1. monoclinic Ti₂AsF in Pc: r2SCAN+rVV10 (remark: the magnetic order is undecided) largest atomic moment 0.68 μB, magnetisation 0.06 T, size of the spin polarisation at Fermi level 16 %, lead of parallel spins over the best other order 0.0 meV per magnetic atom
2. trigonal LiMg₇Fe₆Te₁₄ in P3̄: DFT (r2SCAN) (remark: the magnetic order is undecided) largest atomic moment 3.47 μB, magnetisation 0.00 T, size of the spin polarisation at Fermi level 2 %, lead of parallel spins over the best other order -38 meV per magnetic atom